{"formula": "orthorhombic Al2GaInTe4", "sg": "I222", "xc": "PET-MAD-S 1.6 (machine-learned potential)", "atomic volume [Å^3/atom]": 29.6}
{"formula": "monoclinic Hf3S10Zr2", "sg": "C2/m", "xc": "r2SCAN+D3(BJ)", "atomic volume [Å^3/atom]": 22.4}